When Ba$_{3}$ScInN$_{4}$ [P-1, No. 2] is calculated with DFT-r2SCAN, the energy of formation is -0.89 eV/atom.
We ran r2SCAN+rVV10 on Ba$_{3}$Mn$_{2}$As$_{2}$Te$_{2}$ [Pnma, No. 62] and found that its computed band gap is 1.42 eV.
We ran DFT-r2SCAN on VMn$_{6}$C$_{3}$ [P6$_{3}$mc, No. 186] (remark: the magnetic order is undecided) and found that its largest atomic moment is 2.79 μB, its magnetisation is 0.47 T and its size of the spin polarisation at Fermi level is 19 %.
We ran DFT-r2SCAN on Hf2W4Co6Si [R-3m] and found that its computed band gap is 0.00 eV.